r2SCAN meta-GGA predicts that the (100) surface of Ca2CuFeO3Se [P4/nmm] (7.6 Å film) has a calculated E_g of 0.00 eV.
r2SCAN meta-GGA gives the (110) face of Rb4Hg2O (rubidium mercury oxide) [C2/m] (film thickness 8.2 Å) a calculated E_g of 0.00 eV.
HSE06 hybrid DFT gives the (11-20) RbGeSbBr6 surface [P312] (film thickness 7.2 Å) a calculated E_g of 3.40 eV.
HSE06+D3(BJ) predicts that a freestanding sheet of WReS3Se [Cm] (number of layers: 2) has a calculated E_g of 0.00 eV.
GGA-PBEsol gives the (010) Ga3AlBAs5 surface [Cm] (film thickness 3.9 Å) a calculated E_g of 1.48 eV.
SOGGA predicts that BaAu3Si (barium gold silicide) [P4/nmm] has a calculated E_g of 0.00 eV.
TM predicts that a film, in (001) orientation, of BaCuSe2 (barium copper selenide) (approximately 9 Å thick, indexed in the unit cell of the ordered structure) has a calculated E_g of 0.00 eV.
HSE06 hybrid DFT predicts that the (10-10) surface of CuAuO2 [P63/mmc] (5.2 Å film) has a calculated E_g of 0.00 eV.